Computed values

RuSi(110) surface process RuF5* + SiI3* → RuF4* + SiFI3* (CsCl-type crystal, terminated by Ru and Si atoms) by rev-vdW-DF2 (remark: this method puts whole depositions too far uphill) → reaction energy for separately adsorbed reactants and products 0.21 eV
the reaction cyclo[CCCHCHCH]* → CCHCHCHC* on Mo(110) by optB88-vdW//rev-vdW-DF2 (remark: not checked against measurements) → reaction energy for separately adsorbed reactants and products -0.48 eV
amorphous HfO<sub>2</sub> with 6.7 OH/nm², reaction O-H* + PH2(tBu) → O-PH(tBu)* + H2 (PH2(tBu) = (tert-butyl)phosphine), simulation cell cross-section 1.19 nm² by r2SCAN+rVV10 (remark: not checked against measurements; one patch of a glass that a learned potential made; other bonds change too) → reaction energy to the fully separated products, referenced to the separated reactants 0.35 eV
reaction Al(N(CH3)2)(CH3)* → Al(CH3)* + N(CH3)2* on W(110) by r2SCAN+rVV10//rev-vdW-DF2 (remark: this method puts whole depositions too far uphill) → reaction energy for separately adsorbed reactants and products -0.27 eV
CH<sub>2</sub>N(CH<sub>2</sub>)CH<sub>2</sub>C(CH<sub>2</sub>)O(a) → CH<sub>2</sub>C(CH<sub>2</sub>)O(a) + CH<sub>2</sub>NCH<sub>2</sub>(a) on the copper (111) surface by r2SCAN+rVV10//rev-vdW-DF2 (remark: not checked against measurements) → reaction energy for separately adsorbed reactants and products -0.34 eV
*SiH<sub>3</sub>SiH<sub>2</sub> → *SiH<sub>3</sub> + *SiH<sub>2</sub> on the Si-terminated (112) facet of tetragonal-phase WSi<sub>2</sub> by rev-vdW-DF2 (remark: not checked against measurements) → reaction energy for separately adsorbed reactants and products -0.54 eV
SiClOC(CH<sub>3</sub>)(CHC(CH<sub>3</sub>)(O))* → SiOC(CH<sub>3</sub>)(CHC(CH<sub>3</sub>)(O))* + Cl* on the Si-terminated IrSi(011) surface (b < a < c) by RPBE//rev-vdW-DF2 (remark: not checked against measurements) → reaction energy for separately adsorbed reactants and products 0.23 eV
the reaction AlH2Cl* → AlH2* + Cl* on Al/Sc-terminated Al3Sc(111) by RPBE//rev-vdW-DF2 (remark: this method puts whole depositions too far uphill) → reaction energy for separately adsorbed reactants and products -0.11 eV
Si<sub>0.5</sub>Ge<sub>0.5</sub>(100)-(2×1) with the dangling bond of each dimer atom saturated by one H, reaction Ge-H* + SiH2Cl2 → Ge-SiH2Cl* + HCl, simulation cell cross-section 1.22 nm² by r2SCAN+rVV10 (remark: not checked against measurements; one random arrangement of the alloy) → reaction energy to the adsorbed products, relative to the separated reactants 0.33 eV, reaction energy to the fully separated products, referenced to the separated reactants 0.53 eV, E<sub>des</sub> of the gaseous product 0.20 eV
methylated amorphous SiO2 (a model of SiOCH), with 2.8 Si-CH3 and 1.4 OH per nm², reaction O-H* + Ru(dmpd)2 → O-Ru(dmpd)* + Hdmpd (Ru(dmpd)2 = bis(2,4-dimethylpentadienyl)ruthenium) at a full inhibitor layer of acetic acid (bound by AcOH + OH* → C2H3O2* + H2O; 0.7 per nm²), 1.45 nm² cell by rev-vdW-DF2//r2SCAN+rVV10 (remark: not checked against measurements; one patch of a glass that a learned potential made; the slab may have a lower form) → reaction energy to the adsorbed products, relative to the separated reactants 1.70 eV, reaction energy to the fully separated products, referenced to the separated reactants 1.61 eV
decomposition SiI<sub>3</sub>CH<sub>2</sub>CHCH<sub>2</sub>* → SiI<sub>2</sub>CH<sub>2</sub>CHCH<sub>2</sub>* + I* over MnP-structured RhSi (011), Si termination, axes b < a < c by RPBE//rev-vdW-DF2 (remark: not checked against measurements) → reaction energy for separately adsorbed reactants and products -1.04 eV
amorphous Al<sub>2</sub>O<sub>3</sub> with 7.2 OH/nm², reaction O-H* + Ti(NMe2)4 → O-Ti(NMe2)3* + HNMe2 (Ti(NMe2)4 = tetrakis(dimethylamido)titanium), simulation cell cross-section 1.11 nm² by HSE06-D3(BJ)//r2SCAN+rVV10 (remark: not checked against measurements; one patch of a glass that a learned potential made; other bonds change too; the slab has a lower form) → reaction energy to the fully separated products, referenced to the separated reactants -2.12 eV
the reaction Al(CH3CH(CH2)CH3)3Cl* + Ir(CO)3* → Al(CH3CH(CH2)CH3)2Cl* + Ir(CH3CH(CH2)CH3)(CO)3* on Al/Ir-terminated IrAl(110) by RPBE//rev-vdW-DF2 (remark: this method puts whole depositions too far uphill; a bond is so stretched that an adsorbate may be little more than its pieces; an adsorbate has partly split) → reaction energy for separately adsorbed reactants and products -0.70 eV
Co(0001)-mediated cleavage BH<sub>2</sub>N(C(CH<sub>3</sub>)(NCH(CH<sub>3</sub>)<sub>2</sub>))(CH(CH<sub>3</sub>)<sub>2</sub>)_ads → iPr-amd_ads + BH<sub>2</sub>_ads, iPr-amd: N,N'-diisopropylacetamidinate by RPBE//rev-vdW-DF2 (remark: not checked against measurements) → reaction energy for separately adsorbed reactants and products 0.74 eV
amorphous Si<sub>40</sub>O<sub>40</sub>N<sub>18</sub>C<sub>10</sub>H<sub>14</sub> cell representing SiOCN with 11 at.% H, reaction Si-N + NH3 → Si-NH2 + H-N of one molecule with one Si-N bond, for cleavage of one 1.8 Å bond selected for low transition-state energy, the Si under attack bound to 1 O, 2 N and 1 C, the leaving N to 3 Si at 111° and 131° from the bond by PBE0-D3(BJ) on r2SCAN+rVV10 geometries (remark: the same calculation in r2SCAN+rVV10 missed its lab check on reaction energies; the glass is a bond-switching model) → energy change on reaction, starting from the free gas and the gas-free glass (negative when favoured) -0.65 eV
dimerized Si(100)-(2×1) surface saturated with one Cl atom per dimer atom, reaction aniline → NHPh* + H* (by N-H scission, opening one of the surface's Si-Si bonds), simulation cell cross-section 1.18 nm² by r2SCAN+rVV10 (remark: not checked against measurements) → reaction energy before product desorption, relative to the separated reactants, with the surface annealed 0.14 eV
CH<sub>3</sub>N(CH<sub>3</sub>)CH<sub>2</sub>C(CH<sub>2</sub>)O* dissociation to CH<sub>3</sub>N(CH<sub>3</sub>)CHC(CH<sub>2</sub>)O* + H* on Ni-terminated δ-Ni<sub>2</sub>Si(100) (cell axes ordered b < a < c) by rev-vdW-DF2 (remark: not checked against measurements) → reaction energy for separately adsorbed reactants and products 0.41 eV
H/Ge(001)-(2×1), reaction BH3(g) + H* → BH2* + H2(g) (exchange with a surface group; the two bonds swap partners) at a surface Ge atom, periodic surface cell, 2.56 nm² by rev-vdW-DF2//r2SCAN+rVV10 (remark: not checked against measurements) → reaction energy with both reactants and products at infinite separation -0.24 eV
reaction cyclo[C(CH2CH3)CH2CHCHCHCH]* → PhEt* + H* on Ru(10-15), PhEt: ethylbenzene by optB88-vdW//rev-vdW-DF2 (remark: not checked against measurements) → reaction energy for separately adsorbed reactants and products -0.48 eV
reaction C2H4* → 2 CH2* on Si-terminated C54-TiSi2(111) by RPBE//rev-vdW-DF2 (remark: not checked against measurements) → reaction energy for separately adsorbed reactants and products 0.37 eV
decomposition of surface-bound CH<sub>3</sub> to surface-bound CH<sub>2</sub> and hydrogen adatom on Ir(111) by optB88-vdW//rev-vdW-DF2 (remark: not checked against measurements) → reaction energy for separately adsorbed reactants and products 0.00 eV
decomposition of surface-bound CH<sub>3</sub>Cl to surface-bound CH<sub>3</sub> and chlorine adatom on Rh(211) by r2SCAN+rVV10//rev-vdW-DF2 (remark: not checked against measurements; the slab's lower magnetic state isn't used) → reaction energy for separately adsorbed reactants and products -1.73 eV
disordered RuO<sub>2</sub> adlayer on Ru(0001) with surface OH coverage of 3.8 per nm² (model of native RuOx on Ru), reaction O-H* + HfCl4 → O-HfCl3* + HCl at a full inhibitor layer of (dimethylamino)trimethylsilane (bound by SiMe3(NMe2) + H* → SiC3H9* + C2H7N; 2.5 per nm²), simulation cell cross-section 1.57 nm² by r2SCAN+rVV10 (remark: not checked against measurements; one patch of a glass that a learned potential made; other bonds change too; the inhibitors move aside, over an unknown barrier) → reaction energy to the fully separated products, referenced to the separated reactants -1.16 eV
NH<sub>2</sub>(ads) → NH(ads) + H(ads) on ε-TaN(10-11) (N termination) by optB88-vdW//rev-vdW-DF2 (remark: not checked against measurements) → reaction energy for separately adsorbed reactants and products -0.66 eV
a-InGaZnO<sub>4</sub>, reaction In-O + H2O → In-OH + H-O of one molecule with one In-O bond, search over bonds of this kind, lowest result by rev-vdW-DF2 on r2SCAN+rVV10 geometries (remark: the same calculation in r2SCAN+rVV10 missed its lab check on reaction energies; a learned potential made the glass; the search is unsure in glasses with a metal; the attacked bond doesn't fully break) → energy change on reaction, starting from the free gas and the gas-free glass (negative when favoured) -0.43 eV
amorphous phosphosilicate with a 1:8 phosphorus-to-silicon atom ratio (represented by Si<sub>32</sub>P<sub>4</sub>O<sub>74</sub>), reaction Si-O + H2O → Si-OH + H-O of one molecule with one Si-O bond, breaking one 1.62 Å bond, chosen for its low saddle-point energy, between an attacked Si with 4 O ligands and a leaving O linking 2 Si at an angle of 132° by rev-vdW-DF2 on r2SCAN+rVV10 geometries (remark: the same calculation in r2SCAN+rVV10 missed its lab check on reaction energies; the glass is a bond-switching model) → energy change on reaction, starting from the free gas and the gas-free glass (negative when favoured) -0.31 eV
amorphous Si<sub>3</sub>N<sub>4</sub> with 4.3×10¹⁴ cm⁻² NH<sub>2</sub> and 4.3×10¹⁴ cm⁻² NH, reaction N-[C3H7Cl2Si]* + MoO2Cl2 → N-MoOCl2(O[C3H7Cl2Si])* at a full inhibitor layer of trichloro(propyl)silane (bound by Si(nPr)Cl3 + H* → SiC3H7Cl2* + HCl; 2.6 per nm²), less one molecule per cell,, simulation cell cross-section 1.16 nm² by r2SCAN+rVV10 (remark: not checked against measurements; its edge-sharing tetrahedra may be unusually reactive; one patch of a glass that a learned potential made; the slab has a lower form) → reaction energy to the adsorbed products, relative to the separated reactants -0.52 eV
reaction Ni(CH2CHCH2)(Cp)* → Ni(cyclo[CCHCHCHCH])(CH2CHCH2)* + H* on Al/Ni-terminated NiAl(110) by optB88-vdW//rev-vdW-DF2 (remark: this method puts whole depositions too far uphill) → reaction energy for separately adsorbed reactants and products -0.65 eV
Mo–Br bond scission of MoBr* to Mo* + Br* over the Si termination of Mo<sub>5</sub>Si<sub>3</sub>(110) by r2SCAN+rVV10//rev-vdW-DF2 (remark: this method puts whole depositions too far uphill) → reaction energy for separately adsorbed reactants and products 0.58 eV
a-SiO_x with x = 1.75 (simulation cell: Si<sub>40</sub>O<sub>70</sub>), reaction Si-O + NH3 → Si-NH2 + H-O of one molecule with one Si-O bond, breaking one 1.63 Å bond, chosen for its low saddle-point energy, between an attacked Si with 4 O ligands and a leaving O linking 2 Si at an angle of 137° by PBE0-D3(BJ) on r2SCAN+rVV10 geometries (remark: the same calculation in r2SCAN+rVV10 missed its lab check on reaction energies; the glass is a bond-switching model) → energy change on reaction, starting from the free gas and the gas-free glass (negative when favoured) -0.02 eV
HfSi(210) surface reaction CH<sub>3</sub>NH<sub>2</sub>* → CH<sub>2</sub>NH<sub>2</sub>* + H* (Si-terminated slab, cell edges b < c < a) by r2SCAN+rVV10//rev-vdW-DF2 (remark: not checked against measurements) → reaction energy for separately adsorbed reactants and products 0.78 eV
dissociation of adsorbed SiHI<sub>2</sub> into adsorbed SiI<sub>2</sub> and H on Ni/Si-terminated NiSi(010) (b < a < c setting) by rev-vdW-DF2 (remark: not checked against measurements; a bond is so stretched that an adsorbate may be little more than its pieces) → reaction energy for separately adsorbed reactants and products -0.76 eV